First-principles data

Task: estimate the r2SCAN+rVV10 result for the etch step (*Si)GeF3 + *Ge-F → *Si + *Ge + GeF4(g) (GeF4 leaving, with a neighbour's F; once the site has reacted with 2 F2) on Si0.5Ge0.5(100)-(2×1), with one F on each dimer atom (at the Ge that starts bonded to F at 1.70, F at 1.76, F at 1.76, F at 2.27 and Si at 2.37 Å, whose 2.37 Å bond breaks, 1.22 nm² cell) (remark: this method missed its lab check on barriers; a higher saddle may lie on the way; may include the relief of strain in an etched pit; one random arrangement of the alloy; the saddle covers only a later part of the step; the saddle covers only part of the step).
Answer: ΔE‡_rev (adsorbed products → TS) 0.47 eV

Q: What does HSE06-D3(BJ)//r2SCAN+rVV10 give for the reaction Hf-N-H* + TiCl4 → Hf-N-TiCl3* + HCl (next cycle's ligand exchange; following N-H* + HfCl4 → N-HfCl3* + HCl and then N-HfCl3* + NH3 → N-HfCl2(NH2)* + HCl and then N-HfCl2(NH2)* + NH3 → N-HfCl(NH2)2* + HCl and then N-HfCl(NH2)2* + NH3 → N-Hf(NH2)3* + HCl; the grafted Hf is bonded to one N and two NH2 of the surface) on β-Si$_3$N$_4$(0001) with 6.0 surface NH$_2$ and 6.0 surface NH species per square nanometre (1.50 nm² simulation cell) (remark: r2SCAN+rVV10 missed its lab check on barriers; a higher saddle may lie on the way; a lower path may exist; the saddle covers only a later part of the step; the saddle covers only part of the step; the saddle may be that of another motion)?
A: The ΔE‡_rev (adsorbed products) is 0.87 eV.

Q: What does r2SCAN+rVV10 give for the reaction O-Ta(NMe2)4* + N2H4 → O-Ta(NMe2)3(NHNH2)* + HNMe2 (co-reactant's ligand exchange; following O-H* + Ta(NMe2)5 → O-Ta(NMe2)4* + HNMe2; the grafted Ta is bonded to one O of the surface) on α-cristobalite SiO$_2$(101) at a hydroxyl coverage of 4.9 nm⁻² (one OH per silanol Si) (computational cell spanning 1.63 nm^2) (remark: this method missed its lab check on barriers; a barrierless path may exist; a higher saddle may lie on the way; the saddle covers only a later part of the step; the saddle covers only part of the step)?
A: The ΔE‡_rev (adsorbed products → TS) is 0.10 eV.

Q: What does HSE06-D3(BJ)//r2SCAN+rVV10 give for the etch step *OH + *OH → *O + H2O(g) (H2O forming from OH and a neighbouring OH; once the site has reacted with 2 HF) on pristine bixbyite In$_2$O$_3$(111) (lateral cell size: 1.78 nm²) (remark: not checked against measurements; the initial surface may have a lower form; the product is barely a minimum)?
A: The ΔE‡_rev (adsorbed products → TS) is 0.03 eV.